Simulation summary

| compound | space group | case | method | remark | formation energy [eV/atom] | experiment |
|---|---|---|---|---|---|---|
| Y₈Bi₃SbS₆ | P6̄m2 | - | PET-OMat-S (machine-learned potential) | - | -1.43 | - |
| Cd6ZnHgSe8 | P1 | - | PET-OMat-S (machine-learned potential) | - | -0.58 | - |
| Mn₉InGa₂ | P6̄2m | - | PET-OMat-S (machine-learned potential) | - | 0.15 | - |
| Cd₂AsBr | R3m | atomically thin sheet, 1L | PET-OMat-S+D3(BJ) (machine-learned potential) | - | -0.26 | - |
| Hf₂Zr₂TiWN₆ | C2 | - | vdW-DF-cx | - | -1.87 | - |
| KMgAs | P6₃mc | - | MACE-MPA-0 (machine-learned potential) | - | -0.49 | - |
| GeS2 | P3221 | - | PET-OMAD-S+D3(BJ) (machine-learned potential) | - | -0.38 | GeS2 (phase not stated): formation enthalpy -125.4 kJ/mol, or -0.4332 eV/atom (298 K) |
| NaBiCl4 | C2/m | sheet, 1 layer | PET-OMAD-S+D3(BJ) (machine-learned potential) | - | -1.28 | - |
| Sc2In2AlN5 | R3m | - | GGA-PBEsol | - | -0.99 | - |
| GeAs | - | atomically thin sheet | GGA-PBE | - | -0.04 | - |
| MoP₂ | Cmc2₁ | - | GGA-PBEsol | - | -0.63 | - |
| r-BN | R3m | - | LDA | doubtful: it includes the strain energy of another functional's geometry | -1.71 | formation enthalpy -247.6 kJ/mol, or -1.283 eV/atom (r-BN (rhombohedral), 298 K, derived from measured w-BN to r-BN transformation enthalpy, transformation enthalpy calorimetry) |
| Pt₄Ni₃ | Cm | - | GGA-PBEsol | - | -0.03 | - |
| Ru₂PSb | Pmn2₁ | - | r²SCAN+SOC | doubtful: it includes the strain energy of another functional's geometry | -0.28 | - |
| Bi2Se | P-3m1 | - | GGA-PBEsol | - | -0.17 | - |
| CoNi2RuSi8 | P4/mmm | - | GGA-PBE | - | -0.39 | - |
| NbMoS₄ | Cm | atomically thin sheet, 1L | PBE+D3(BJ) | - | -0.97 | - |
| HfRhSi | P-62m | - | LDA | doubtful: it includes the strain energy of another functional's geometry | -1.07 | - |
| Au₃AgIn | P3m1 | - | GGA-PBE | - | -0.07 | - |
| Ti₃CN₂ | Cmmm | - | rev-vdW-DF2 | doubtful: it includes the strain energy of another functional's geometry | -1.68 | - |
| Ba₅Ta₂Nb₂O₁₅ | P3̄m1 | - | GGA-PBEsol | - | -3.08 | - |
| Sn₂STe | Cm | - | GGA-PBEsol | - | -0.36 | - |
| Ga4P3N | Cm | - | GGA-PBEsol | doubtful: it relaxed to a cell whose proportions differ from the given one's by over 8% | -0.19 | - |
| ZrPtSi | Pnma | - | PET-OMAD-S (machine-learned potential) | - | -1.24 | - |
| WMoTe₄ | Cm | - | LDA | doubtful: it includes the strain energy of another functional's geometry | -0.19 | - |
| WMo₂VS₆O₂ | Cm | - | r²SCAN | doubtful: it includes the strain energy of another functional's geometry | -1.22 | - |
| HfSnO₄ | C2/m | - | SevenNet-0 (machine-learned potential) | - | -2.61 | - |
| cinnabar HgTe | - | - | GGA-PBE | - | -0.11 | HgTe (F-43m): formation enthalpy -7.6 kcal/mol (298 K) |
| Li₂CaNb₂O₇ | Cmcm | - | r²SCAN+rVV10 | doubtful: it includes the strain energy of another functional's geometry | -2.88 | - |
| AgAlTe₂ | I4̄2d | - | GGA-PBE | - | -0.36 | - |
| TiO₂ | Pnma | - | LDA | doubtful: it includes the strain energy of another functional's geometry | -3.29 | TiO2 (phase not stated): formation enthalpy -944 kJ/mol (298 K) |
| Na₅Cl₃Br₂ | C2/m | - | GGA-PBEsol | - | -1.77 | - |